Simulation summary

When a cobalt atom occupying a copper lattice site (site 6 of 6) in Cu₁₁Sb₃ (Pm, monoclinic) (1 in 22) is calculated with HSE06, the DOS within ~0.4 eV of E_F is 0.177 states/eV per atom, the spin polarization near the Fermi level is -2.26 % and the maximum local spin moment is 1.966 μ_B.

We ran r²SCAN on a neutral La interstitial in La10Sn4O3 (I4/mmm) (34-atom cell) and found that its DOS within ~0.4 eV of E_F is 0.815 states/eV per atom.

We ran LDA on the neutral nitrogen self-interstitial in ordered Hf₀.₁₂₅Ti₀.₈₇₅N (Cmmm, orthorhombic) (32-atom cell) and found that its DOS within ~0.4 eV of E_F is 0.385 states/eV per atom.

When a neutral antimony-on-platinum antisite (6-fold site) in CaP₂Pt₇Sb₂ (I4/mmm, tetragonal) (24-atom cell) is calculated with r2SCAN+SOC (remark: doubtful: the average over energy may be far from the value at the Fermi level itself, and can even change the other way), the DOS within ~0.4 eV of E_F is 0.351 states/eV per atom.

When a neutral calcium-on-barium antisite (site 1 of 3) in ordered Ba₀.₇₅Ca₀.₂₅ (C2/m, monoclinic) (32-atom cell) is calculated with PBEsol, the DOS within ~0.4 eV of E_F is 1.742 states/eV per atom.

We ran HSE06 on a neutral missing zirconium atom in AgIrScZr (F4̄3m, cubic) (32-atom cell) and found that its DOS within ~0.4 eV of E_F is 0.544 states/eV per atom.

We ran HISS on Al substituting for Zn in RhPt2Zn4 (I4/mmm) (12.5% Al) and found that its DOS within ~0.4 eV of E_F is 0.223 states/eV per atom.

We ran r²SCAN on a zinc atom occupying a gold lattice site in AuHfIn (Cmcm, orthorhombic) (1 in 10) and found that its DOS within ~0.4 eV of E_F is 0.351 states/eV per atom.